Simulation summary

Calculations on Ga2Al3P2As3 (space group #8) with revPBE yield a theoretical maximum bandgap in the neighbourhood of the Fermi energy of 1.469 eV and a theoretical ε(lowest unoccupied) − ε(highest occupied) of 1.469 eV.

With DFT-PBEsol, we obtain for the point defect Nb_{Zr} (site 2 of 3) in titanium zirconium nitride TiZr5N6 (space group #187) (doped with 5% niobium) an electronic DOS in a window of about ±0.4 eV centered on the Fermi energy of 0.292 states/eV per atom.